Computed values

When Al5As2Sb3 in R3m, no. 160 (constrained to the Ga5As2Sb3 lattice) is calculated with PBEsol (remark: without LO-TO splitting), the highest zone-center phonon is 369 cm-1.

When SrPdIn in P-6m2, no. 187 is calculated with BLYP, the density of states within about 0.2 eV of the Fermi level is 0.691 states/eV per atom and the mean Fermi velocity is 5.448 10⁵ m/s.

We ran rVV10 on BiSb3S4Te2 in Cm, no. 8 and found that its electron effective mass is 0.74 m_e.

When double perovskite Sr2AlTaO6 is calculated with LDA, the formation energy is -3.64 eV/atom.

When BaIn2O4 in P6_322, no. 182 is calculated with r2SCAN+D3(BJ) (remark: doubtful: it includes the strain energy of another functional's geometry), the formation energy is -1.98 eV/atom.

When Zr2Ru3Si in R-3m is calculated with LDA, the density of states within about 0.2 eV of the Fermi level is 0.983 states/eV per atom.

When RbCsBr2 in R-3m, no. 166 is calculated with r2SCAN+SOC, the formation energy is -2.10 eV/atom.

We ran HSE06 on RbAuSeSO8 in P1, no. 1 and found that its volume is 16.4 Å³/atom.

When Mn3CrAl2B4 in Cm, no. 8 is calculated with optB88-vdW+SOC, the magnetic moment is 0.03 μB/atom.

We ran LDA on Nb2S5 in C2/m (remark: doubtful: it includes the strain energy of another functional's geometry) and found that its formation energy is -0.74 eV/atom.

We ran HSE06 on NiAg8 in I4/mmm and found that its formation energy is 0.10 eV/atom.

When Cs5AuCl4 in I4/mmm (on the lattice of Cs5AuBr4) is calculated with r2SCAN, the lowest optical phonon at the zone centre (negative if imaginary) is 16.07 cm⁻¹, the mean electronic relative permittivity is 2.428, the long-wavelength refractive index (mean over directions) is 1.558 and the birefringence (extraordinary less ordinary index) is -0.026.